DFT results

| Formula | Case | Theory | Remark | Result |
|---|---|---|---|---|
| Si3Ge (P-4m2) with Te on 3.12% of the Ge sites (3.8×10²⁰ cm⁻³) | ordered alloy, periodic array of neutral dopants, at the undoped r2SCAN lattice, no spin-orbit coupling | HSE06 on r2SCAN geometries | this method missed its lab check; the sampled k-points may miss some valleys | Fermi level relative to the valence band maximum 1.158 eV |
| In2O3 (Ia-3) with I on 1.04% of the O sites (4.8×10²⁰ cm⁻³) | periodic array of neutral dopants, at the undoped r2SCAN lattice, no spin-orbit coupling | LAK on r2SCAN geometries | the same calculation in HSE06 missed its lab check | Fermi level relative to the valence band maximum 2.760 eV; doping-induced increase in optical bandgap 0.851 eV; conduction-electron optical mass m_opt 0.336 mₑ; bare plasma energy 1.40 eV |
| F-43m ZnSe containing 6.9×10²⁰ cm⁻³ of I_Se defects (3.12% of Se sites) | periodically repeated neutral dopants, lattice constants fixed at the undoped r2SCAN values, no SOC | LAK on r2SCAN geometries | the same calculation in HSE06 missed its lab check; the sampled k-points may miss some valleys | Fermi level relative to the valence band maximum 3.408 eV; doping-induced increase in optical bandgap 1.209 eV; conduction-electron optical mass m_opt 0.403 mₑ; bare plasma energy 1.53 eV |
| InAlP2 (P-4m2) with Te on 6.25% of the P sites (1.4×10²¹ cm⁻³) | ordered alloy, periodic array of neutral dopants, at the undoped r2SCAN lattice, no spin-orbit coupling | LAK on r2SCAN geometries | the same calculation in HSE06 missed its lab check; the sampled k-points may miss some valleys | Fermi level relative to the valence band maximum 2.618 eV; conduction-electron optical mass m_opt 0.476 mₑ; bare plasma energy 1.99 eV |
| MgZnO2 (Pmc21) with In on 3.12% of the Mg sites (6.6×10²⁰ cm⁻³) | ordered alloy, periodic array of neutral dopants, at the undoped r2SCAN lattice, no spin-orbit coupling | LAK on r2SCAN geometries | the same calculation in HSE06 missed its lab check | Fermi level relative to the valence band maximum 3.361 eV; doping-induced increase in optical bandgap 0.512 eV; conduction-electron optical mass m_opt 0.471 mₑ; bare plasma energy 1.39 eV |
| F-43m GaP containing 3.9×10²⁰ cm⁻³ of Sn_Ga defects (1.56% of Ga sites) | periodically repeated neutral dopants, lattice constants fixed at the undoped r2SCAN values, no SOC | LAK on r2SCAN geometries | the same calculation in HSE06 missed its lab check; the sampled k-points may miss some valleys | Fermi level relative to the valence band maximum 2.353 eV; conduction-electron optical mass m_opt 0.420 mₑ; bare plasma energy 1.13 eV |
| GaP (F-43m) with S on 6.25% of the P sites (1.5×10²¹ cm⁻³) | periodic array of neutral dopants, at the undoped r2SCAN lattice, no spin-orbit coupling | LAK on r2SCAN geometries | the same calculation in HSE06 missed its lab check; the sampled k-points may miss some valleys | Fermi level relative to the valence band maximum 2.563 eV; conduction-electron optical mass m_opt 0.442 mₑ; bare plasma energy 2.19 eV |
| InGaZnO4 (R3m) with Sc on 6.25% of the Zn sites (7.7×10²⁰ cm⁻³) | crystal with Ga and Zn in separate layers, periodic array of neutral dopants, at the undoped r2SCAN lattice, no spin-orbit coupling | LAK on r2SCAN geometries | the same calculation in HSE06 missed its lab check | Fermi level relative to the valence band maximum 3.015 eV; doping-induced increase in optical bandgap 1.045 eV; conduction-electron optical mass m_opt 0.399 mₑ; bare plasma energy 1.63 eV |